Simulation summary

Si(100)-(2×1) with one OH and one H coadsorbed on each dimer in a non-alternating arrangement along the row, surface Si atom (bonded to O and 2 Si, and to O of the adsorbate; 1.4 Å below the adsorbate-free surface's top heavy atom) beside reacted EtCOOH (inserted into a surface Si-Si bond), surface concentration Γ = 0.85 nm⁻² by r²SCAN+rVV10 (remark: other products may be lower) => d_Si-O 1.65 Å, min. Si-Si bond distance 2.34 Å, max. Si-Si bond distance 2.37 Å, Si–O bond length to the adsorbate 1.66 Å